compound  space group  theory  result
Ca3N6PuSm2  C2/m  DFT-r2SCAN  conduction-band density-of-states effective mass 7.0 mₑ; conduction band effective density of states Nc at 300 K 4.6e+20 per cm³; energy distance to the next-lowest conduction band with the same spin orientation 0.03 eV; energy separation to the opposite-spin conduction band minimum 0.56 eV; mh 1.4 mₑ; density of states effective mass of holes 1.4 mₑ
CdF6Ir  R-3  DFT-r2SCAN  conduction-band density-of-states effective mass 13 mₑ; conduction band effective density of states Nc at 300 K 1.2e+21 per cm³; energy distance to the next-lowest conduction band with the same spin orientation 2.38 eV; energy separation to the opposite-spin conduction band minimum 2.18 eV; mh 9.6 mₑ; density of states effective mass of holes 16 mₑ
HgO4Y2  C2/m  DFT-r2SCAN  conduction-band density-of-states effective mass 1.5 mₑ; conduction band effective density of states Nc at 300 K 4.8e+19 per cm³; energy offset of the second conduction band from the first 1.51 eV; mh 3.2 mₑ; density of states effective mass of holes 6.7 mₑ; 300 K effective density of valence-band states NV 4.4e+20 per cm³
Ag2Br8KNb  P-1  r2SCAN+rVV10  conduction-band density-of-states effective mass 0.80 mₑ; conduction band effective density of states Nc at 300 K 1.8e+19 per cm³; energy offset of the second conduction band from the first 0.23 eV; mh 2.5 mₑ; density of states effective mass of holes 2.8 mₑ; 300 K effective density of valence-band states NV 1.2e+20 per cm³